First-principles data

| Crystal | Space group | Case | Method | Result |
|---|---|---|---|---|
| orthorhombic La$_{4}$PSe$_{3}$ | Cmmm, No. 65 | (201) facet, outermost layer La, subsurface La$_{2}$PSe$_{3}$ | r²SCAN+rVV10 | outer atoms move out from slab middle (La) -0.22 Å |
| rhombohedral Cr$_{3}$Cu$_{2}$GeS$_{8}$ | R$\bar{3}$m, No. 166 | (10$\bar{1}$1) facet, outermost layer half a plane of Cr, subsurface Cu | DFT (r2SCAN) | outer atoms move out from slab middle (Cr) -0.28 Å |
| tetragonal Al$_{4}$C$_{2}$SeS | I$\bar{4}$, No. 82 | Mg$_{\mathrm{Al}}$ defect, under the most favorable growth conditions for the defect | r²SCAN with HSE06 band edges | formation energy with Fermi level in mid gap 2.58 eV |
| orthorhombic InBiS$_{3}$ | Pnma, No. 62 | Mg$_{\mathrm{In}}$ defect | hybrid DFT (HSE06) | transition level above valence band (+1/-1) 0.64 eV; transition level below conduction band (+1/-1) 1.53 eV |
| skutterudite Ru$_{4}$LaAs$_{12}$ | - | (211) facet, outermost layer As, subsurface LaRu$_{2}$ | DFT (r2SCAN) | work function 4.11 eV |
| cubic ScY$_{3}$O$_{6}$ | Ia$\bar{3}$, No. 206 | F$_{\mathrm{O}}$ defect, under the most favorable growth conditions for the defect | r²SCAN with HSE06 band edges | formation energy with Fermi level in mid gap -1.58 eV |
| Ba4Ir3O10 | P21/c | (010) surface, ending in O over IrO2 | DFT (r2SCAN) | surface energy 0.88 J/m2 |
| monoclinic Sc$_{2}$GeO$_{5}$ | C2/c, No. 15 | (100) facet, outermost layer O, subsurface ScO, GeO, ScO, O, O, ScO, GeO, ScO, O, O and ScO, from the bulk band edges | DFT (r2SCAN) | electron affinity 1.95 eV |